Task: estimate the rev-vdW-DF2 on r2SCAN+rVV10 geometries result for one NO molecule in amorphous Si4O5N2 (at one cell's lowest site, centred 2.69 Å from the nearest atom of the undisturbed glass, closest contact N to O 2.72 Å) (remark: not checked against measurements; a learned potential made the glass; the search can miss sites where the gas takes an electron or reacts).
Answer: ΔE_sol (free gas → dissolved state, negative if exothermic) -0.17 eV

Q: What does DFT-r2SCAN give for a substitutional Cu dopant (Cu_Re) in hexagonal Re (rhenium) (P63/mmc) (remark: not checked against measurements)?
A: The heat of solution of Cu from bulk copper is 0.69 eV.

Task: estimate the DFT-r2SCAN result for a Fe dopant on an Al site (Fe_Al) in cubic RuAl (ruthenium aluminide) (Pm-3m) (chemical potentials bounded by the elemental phases or spontaneous vacancy formation, competing compounds not considered) (remark: not checked against measurements).
Answer: dissolution energy of Fe from bulk Fe (Ru-rich) -0.15 eV and dissolution energy of Fe from bulk Fe (Al-rich) 1.28 eV

Q: What does RPBE on r2SCAN geometries give for a Sn dopant on an Al site (Sn_Al) in cubic NiAl (nickel monoaluminide) (Pm-3m) (chemical potentials bounded by the elemental phases or spontaneous vacancy formation, competing compounds not considered) (remark: not checked against measurements)?
A: The dissolution energy of Sn from bulk Sn (Ni-rich) is 0.28 eV and the dissolution energy of Sn from bulk Sn (Al-rich) is 1.32 eV.

Task: estimate the rev-vdW-DF2 on r2SCAN+rVV10 geometries result for one Kr atom in H-containing amorphous SiOCN (11 at.% H, simulated as Si40O40N18C10H14) (most stable location in one simulation box, center-to-nearest-atom distance in undisturbed glass: 2.99 Å, shortest contact: Kr···H 3.00 Å) (remark: not checked against measurements; the glass is a bond-switching model).
Answer: ΔE_sol (free gas → dissolved state, negative if exothermic) -0.31 eV

Task: estimate the DFT-r2SCAN result for the Ar interstitial (Ar_i) in cubic Mo (molybdenum) (Im-3m) (lowest-energy site, Ar coordinated by 4 Mo, relative to Ar gas) (remark: not checked against measurements).
Answer: heat of solution without zero-point correction 12.87 eV and ZPE-corrected solution energy 12.94 eV

Task: estimate the PBE0-D3(BJ) on r2SCAN+rVV10 geometries result for one CO2 molecule in borophosphosilicate glass (BPSG) with 3 B and 2 P atoms per 14 Si atoms (Si28B6P4O75 cell) (most stable location in one simulation box, center-to-nearest-atom distance in undisturbed glass: 2.88 Å, shortest contact: O···B 2.71 Å) (remark: not checked against measurements; the glass is a bond-switching model).
Answer: ΔE_sol (free gas → dissolved state, negative if exothermic) -0.27 eV

Q: What does RPBE on rescaled r2SCAN geometries give for C bound to the Rh vacancy in cubic RhAl (rhodium aluminide) (Pm-3m) (C adjacent to 4 Al and 1 Rh, E_f(vacancy) included, reference states: C(diamond) for the solute, pure Rh for the removed atom) (remark: not checked against measurements)?
A: The heat of solution without zero-point correction is 4.66 eV.

Task: estimate the DFT-r2SCAN result for Cu_i in amorphous NbN (relaxed from the largest voids, site-averaged) (remark: not checked against measurements; a learned potential made the glass; the glass settled further at some sites).
Answer: formation energy with μ_Cu = E(bulk Cu) 0.56 eV

Task: estimate the HSE06 on r2SCAN geometries result for one extra In atom in amorphous SiC:H containing 42% H (charge state +1, E_F at midgap, averaged over the lowest-energy site of each cell) (remark: not checked against measurements; the glass is a bond-switching model).
Answer: E_sol (ref. free In atom) -0.19 eV

Task: estimate the PBE0-D3(BJ) on r2SCAN+rVV10 geometries result for one H2 molecule in H12Si108 model of a-Si:H with 10% H (most stable location in one simulation box, center-to-nearest-atom distance in undisturbed glass: 2.51 Å, shortest H···H contact: 2.24 Å) (remark: not checked against measurements; a learned potential made the glass; bonds of the glass change).
Answer: ΔE_sol (free gas → dissolved state, negative if exothermic) 0.24 eV

Task: estimate the r2SCAN+rVV10 on rescaled r2SCAN geometries result for the F interstitial (F_i) in cubic Al3Sc (scandium trialuminide) (Pm-3m) (most stable configuration, F chemical potential from HF (reactant) and H2 (product)) (remark: not checked against measurements).
Answer: heat of solution without zero-point correction 0.66 eV and solution energy E_sol with r²SCAN ZPE 0.59 eV

Task: estimate the DFT-r2SCAN result for a single Al impurity atom in glassy SiOₓ with x = 1.75 (defect charge 0, energetically preferred site of each cell, arithmetic mean over cells) (remark: not checked against measurements; the glass is a bond-switching model).
Answer: formation energy with μ_Al = E(bulk Al) 2.05 eV and E_sol (ref. free Al atom) -1.54 eV

Task: estimate the DFT-r2SCAN result for the W interstitial (W_i) in cubic TiN (titanium nitride) (Fm-3m) (remark: not checked against measurements).
Answer: heat of solution of W from bulk tungsten 11.76 eV

Q: What does r2SCAN on r2SCAN+rVV10 geometries give for one CH4 molecule in densified amorphous SiO2 network (most stable location in one simulation box, center-to-nearest-atom distance in undisturbed glass: 2.68 Å, shortest contact: H···O 2.35 Å) (remark: not checked against measurements; the glass is a bond-switching model)?
A: The ΔE_sol (free gas → dissolved state, negative if exothermic) is 0.36 eV.

Task: estimate the DFT-r2SCAN result for an extra Zn atom in amorphous W2N (relaxed from the largest voids, mean over sites) (remark: not checked against measurements; a learned potential made the glass).
Answer: formation energy with μ_Zn = E(bulk Zn) 0.47 eV

Q: What does RPBE on r2SCAN geometries give for the Mo interstitial (Mo_i) in hexagonal ZrB2 (zirconium diboride) (P6/mmm) (remark: not checked against measurements; may not be converged with the cell's size; it pushes an atom of B off its site)?
A: The heat of solution of Mo from bulk molybdenum is 11.66 eV.

Task: estimate the RPBE on r2SCAN geometries result for Rh_i in amorphous Ta4N5 (relaxed from the largest voids, site-averaged) (remark: not checked against measurements; a learned potential made the glass; the glass settled further at some sites).
Answer: formation energy with μ_Rh = E(bulk Rh) 0.42 eV

Task: estimate the optB86b-vdW on r2SCAN geometries result for a W dopant on a Mo site (W_Mo) in tetragonal MoSi2 (molybdenum disilicide) (I4/mmm) (chemical potentials bounded by the elemental phases or spontaneous vacancy formation, competing compounds not considered) (remark: not checked against measurements; may not be converged with the cell's size).
Answer: dissolution energy of W from bulk W (Mo-rich) 0.44 eV and dissolution energy of W from bulk W (Si-rich) -0.93 eV

Q: What does DD-PBE0 on r2SCAN geometries give for Ru_i in amorphous HfO2 (charge state +3, E_F at midgap, averaged over the lowest-energy site of each cell) (remark: not checked against measurements; a learned potential made the glass)?
A: The E_sol (ref. free Ru atom) is -2.85 eV.

Q: What does PBE0-D3(BJ) on r2SCAN+rVV10 geometries give for one H2O molecule in amorphous SiO_x (x = 1.5) in a supercell of composition Si44O66 (most stable location in one simulation box, center-to-nearest-atom distance in undisturbed glass: 2.79 Å, shortest contact: H···O 2.07 Å) (remark: not checked against measurements; the glass is a bond-switching model)?
A: The ΔE_sol (free gas → dissolved state, negative if exothermic) is -0.57 eV.

Task: estimate the PBEsol on r2SCAN geometries result for W on Cu's site in Cu (Fm-3m) (remark: not checked against measurements).
Answer: heat of solution of W from bulk tungsten 2.11 eV

Q: What does PBEsol on rescaled r2SCAN geometries give for interstitial O in Ni2Si (Pnma) (most stable site, O next to 2 Si and 4 Ni, O taken from H2O with release of H2) (remark: not checked against measurements)?
A: The heat of solution without zero-point correction is 2.73 eV and the solution energy E_sol with r²SCAN ZPE is 2.50 eV.

Task: estimate the rev-vdW-DF2 on r2SCAN+rVV10 geometries result for one Ar atom in a-AlN (most stable location in one simulation box, center-to-nearest-atom distance in undisturbed glass: 1.45 Å, shortest contact: Ar···Al 2.47 Å) (remark: not checked against measurements; a learned potential made the glass; bonds of the glass change; counted from a lower form of the glass).
Answer: ΔE_sol (free gas → dissolved state, negative if exothermic) 2.76 eV